Computed values

r²SCAN molecular dynamics predicts that one impact of a neutral 6.8 eV Xe atom on clean (111) surface of platinum (incident at 45° from the normal, on a line that passes 1.71 Å from Pt at the top and 0.47 Å from Pt at the top, slab at 0 K) (remark: not checked against measurements; one trajectory, not a mean) has a kinetic energy of the reflected Xe of 4.43 eV, a share of its energy that the reflected Xe keeps of 65.2 %, an exit angle of the reflected Xe (from the normal) of 55 degrees and a scattering angle of the reflected Xe (from its incident direction) of 80 degrees.